First-principles data

monoclinic HgZnGaAs2 (space group P2/m) by DFT (PBE) => length of lattice vector a 5.454 Å, b 3.671 Å, length of lattice vector c 5.759 Å, density 7.261 g/cm^3, average nearest-neighbor distance 2.716 Å, β (conventional cell) 105.7 °
trigonal HfNbCrN3 (space group P3m1), +1% uniaxial strain along [0001] by DFT (PBE) => N(E) within ~0.2 eV of E_F 0.337 states/eV per atom, electron spin polarization in an energy window around E_F -6.48 %, max. atomic spin moment m_s 2.326 Bohr magnetons
cubic LiAg2 (space group Fd-3m), -2% biaxial strain in the (001) plane by DFT (PBE) => density 6.323 g/cm^3, average nearest-neighbor distance 2.865 Å, minimum first-shell distance around Li 3.185 Å, longest Li bond length in the first coordination shell 3.363 Å, strain component in the direction normal to (001) 2.400 %
HfZrCN (space group P4/mmm) by r2SCAN meta-GGA => V/N 12 Å^3/atom
M-type LuTaO4 (space group C2/c) by DFT (PBE) => calculated minimum direct energy gap 4.078 eV
hexagonal pentatantalum trisilicide, +1% biaxial strain in the (0001) plane by DFT (PBE) => length of lattice vector a 7.601 Å, length of lattice vector c 5.246 Å, density 12.51 g/cm^3, average nearest-neighbor distance 2.625 Å, minimum first-shell distance around Si 2.626 Å, longest Si bond length in the first coordination shell 3.072 Å [expt.: unstrained Ta5Si3 (hexagonal, P63/mcm): a = 7.459, c = 5.215 Å (stabilized by carbon, nitrogen and boron), density 13060 kg/m³]
monoclinic Gd2Fe14Zn3C2 (space group C2/m) by PBE+U => length of lattice vector a 9.732 Å, b 8.648 Å, length of lattice vector c 6.497 Å, β (conventional cell) 98.70 °
orthorhombic AgAlSeS (space group I212121) by DFT (PBE) (remark: without LO-TO splitting) => highest phonon wavenumber at q = 0 (without LO–TO splitting) 406 cm^-1